Computed values

FeI2 in P-3m1, -1.5% biaxial strain in the (0001) plane; rev-vdW-DF2 (remark: doubtful: the average over energy may be far from the value at the Fermi level itself, and can even change the other way); N(E) within ~0.4 eV of EF: 1.064 states/eV per atom
PbZrCl6 in Pmma; DFT (LDA) (remark: doubtful); N(E) within ~0.4 eV of EF: 0.323 states/eV per atom
VSnS3Se in P21/m, -0.75% uniaxial strain along [001]; PBE+D3(BJ); N(E) within ~0.4 eV of EF: 0.567 states/eV per atom; spin polarization around the Fermi energy: 46.52 %; largest atomic spin magnetic moment: 0.836 μ_B; E(ε) − E(0): 0.079 meV/atom; axial stress under uniaxial loading (tensile positive): -0.220 GPa
Ni2PAs in Amm2, +1.5% uniaxial strain along [010]; DFT (LDA); N(E) within ~0.4 eV of EF: 0.550 states/eV per atom
Nb2CN in C2/m; DFT-PBE; N(E) within ~0.4 eV of EF: 0.377 states/eV per atom
Na2KSe3 in Amm2, on the lattice of Na2KS3; PBE+D3(BJ) (remark: doubtful); N(E) within ~0.4 eV of EF: 0.235 states/eV per atom
Ti8C5 in R-3m, +0.5% biaxial strain in the (11-20) plane; DFT-PBEsol; N(E) within ~0.4 eV of EF: 0.508 states/eV per atom; E(ε) − E(0): 0.776 meV/atom; mean biaxial stress (tension positive): 1.941 GPa
Ag2CoSn in Pm, no spin; DFT (LDA); N(E) within ~0.4 eV of EF: 0.750 states/eV per atom